We ran DFT-r2SCAN on Pb2GaSbS5 in Cmc21 and found that its Bader partial charge averaged over Pb sites is 1.11 e, its Bader partial charge averaged over Ga sites is 1.27 e, its Bader partial charge averaged over Sb sites is 1.27 e and its Bader partial charge averaged over S sites is -0.95 e.